Within hybrid DFT (HSE06), an O interstitial adjacent to substitutional Zr on the Hf site in ferroelectric orthorhombic hafnium dioxide (charge +1, spin 1/2, about C1 symmetry) (remark: this charge is never the stable one; the electron may be partly the host's own) is found to have a net spin on all the Hf atoms of -0.01 electrons, a net spin on all the O atoms of 1.01 electrons and a net spin on all the Zr atoms of -0.01 electrons.